When MeCpH adsorbed on Si-terminated HfSi(210) (axes b < c < a) (MeCpH: 1-methylcyclopentadiene) is calculated with detailed balance with unit sticking on optB88-vdW//rev-vdW-DF2 (remark: the same calculation in rev-vdW-DF2 missed its lab check on binding energies), the common logarithm of the desorption rate coefficient k_des in s⁻¹ at 200 °C is 5.7, the common logarithm of the desorption rate coefficient k_des in s⁻¹ at 300 °C is 7.9 and the common logarithm of the desorption rate coefficient k_des in s⁻¹ at 400 °C is 9.4. When a single Ta atom adsorbed on clean TiC(100) is calculated with rev-vdW-DF2 (remark: the same calculation in r2SCAN+rVV10 missed its lab check on metal adatoms), the adatom binding energy relative to the free atom (negative = bound) is -5.794 eV. We ran r²SCAN+rVV10 on a gain peak (mostly the O-H stretch of weakly hydrogen-bonded OH bonded to Si; the lower in wavenumber of 2 such) in the infrared difference spectrum (after less before, reacting groups only, field normal to the surface, 20 cm-1 line width) of the step O-MoCl4* + BEt3 → O-MoEtCl3* + BEt2Cl (earlier: MoCl5 binds at O-H and loses Cl as HCl) on α-cristobalite SiO2(101) with 4.9 single silanols per nm² (1.6 nm² cell) (remark: not checked against measurements; the product may have lower forms) and found that its ΔI_IR gained per cell (equal-height single line) is 52 km/mol. When an In atom (neighbours O at 2.10, 2.20, 2.23, 2.24 and 2.25 Å; H at 1.96 Å; nearest metal Zn at 3.08 Å; 1.96 Å from the defect) at an O vacancy with one H 4.4 Å away (charge -1; as H on metal; the missing O was bonded to 3 In; the metals nearest to the vacant site are In at 1.5 Å, In at 2.2 Å, Ga at 2.5 Å, In at 2.7 Å and In at 3.5 Å) in amorphous 3:1:2 indium-gallium-zinc oxide is calculated with r2SCAN meta-GGA (remark: not checked against measurements; a learned potential made the glass; it may ionize in a larger cell; metals trap two of the electrons, and in HSE06 such forms are almost never as stable as charge +1; includes a lasting rearrangement of the glass; without the cell's charged background, about 0.2 eV higher per unit of positive charge; with the core hole its sign may differ), the initial-state ΔBE(In 1s) vs. the In mean in the defect-free film is 0.10 eV and the defect-induced initial-state shift in the In 1s binding energy of the same atom is 0.37 eV.